DFT results

DyPbTlBr$_6$ (space group P-31c, trigonal) / r2SCAN+rVV10 / atomic volume 37 Å3/atom
KZnB3O6 (space group P-1) / r²SCAN / O 2p PDOS per atom integrated over occupied states 5.0 / barycentre of the filled part of the O 2p band referenced to the valence band edge E$_v$ -2.98 eV
PbCuLa (space group P6$_3$/mmc, hexagonal) / r²SCAN / bare intraband plasma frequency ħω_p 2.01 eV / minimum principal-axis bare plasma energy ħω_p,min 1.40 eV / lowest bulk plasmon energy 11.40 eV / solar absorptance α$_s$ (opaque) 49 % / visible light transmittance of a 10 nm film 31 % / spectral width of the indefinite-permittivity range 0.00 eV
RbSbB2O6 (space group Cc) / r2SCAN shifted to the HSE06 gap / zero-frequency electronic refractive index 1.67 / high-frequency dielectric constant 2.79 / index of refraction n for 589 nm light 1.69 / long-wavelength Δn 0.076 / birefringence (λ = 589 nm) 0.079 / Abbe number 56